Simulation summary

When ZrSiO₄ (zirconium silicate) (P2) is calculated with PBEsol (remark: doubtful), the formation energy is -3.05 eV/atom. As measured, ZrSiO4 (zircon, I41/amd) has a formation enthalpy of -2033.4 kJ/mol (298 K).

We ran PBE+D3 on CdZnIn₄O₈ (F4̄3m) (remark: doubtful: it includes the strain energy of another functional's geometry) and found that its formation energy is -1.56 eV/atom.